{"compound": "amorphous InGaZnO4", "system": "O atom (bonded to 1 In, 1 Ga and 2 Zn at 1.88 to 2.35 Å), defect-free, quenched sample 7", "method": "DFT-r2SCAN", "remark": "such values missed their lab check; a learned potential made the glass", "¹⁷O C_Q [MHz]": 1.62, "electric field gradient asymmetry parameter": 0.07}
{"compound": "GaN(10-10) surface with one OH on every surface Ga atom and one H on every surface N atom", "system": "etch step *Ga + *NH + HCl(g) + H2O(g) → *Ga-Cl + *NH-H + H2O(g) (HCl splitting its H-Cl bond over Ga and NH, with H2O as the proton's relay), simulation box with 0.99 nm² in-plane area", "method": "HSE06-D3(BJ)//r2SCAN+rVV10", "remark": "not checked against measurements", "simultaneous adsorption energy of both reactant molecules (below zero when bound) [eV]": -1.02, "E(separated products) − E(separated reactants) [eV]": 0.88, "relative energy of the adsorbed product state (separated reactants = 0) [eV]": 0.42, "desorption energy E_des of the volatile product [eV]": 0.45}
{"compound": "Ta5N6", "space_group": "P63/mcm, No. 193", "system": "relaxed using the r2SCAN functional", "method": "HSE06 + Boltzmann transport with a constant relaxation time", "remark": "the same calculation in r2SCAN missed its lab check on Hall coefficients for a constant mean free path; a component's sign depends on the scattering that is assumed", "weak-field ordinary Hall coefficient at 295 K with the magnetic field along the a axis [×10⁻¹⁰ m³/C]": -7.63, "R_H (ordinary, B → 0, B ∥ c, T = 295 K, negative if electron-like) [×10⁻¹⁰ m³/C]": -2.47, "ordinary Hall effect (OHE) coefficient averaged over orientations at 295 K (weak field, negative for electrons) [×10⁻¹⁰ m³/C]": -5.91}
{"compound": "otherwise H-covered Si(001)-2×1, with one Sb atom in the nearest like top site that isn't bonded to the site", "system": "reaction Si2H6(g) → SiH3* + SiH3* (dissociative adsorption) at the two atoms of one dimer (bare Si and bare Si), no H on Sb, 2.36 nm² cell", "method": "HSE06-D3(BJ)//r2SCAN+rVV10", "remark": "not checked against measurements", "adsorption energy of the reactant before it reacts (negative values mean binding) [eV]": -0.68, "reaction energy relative to the separated reactants [eV]": -2.89}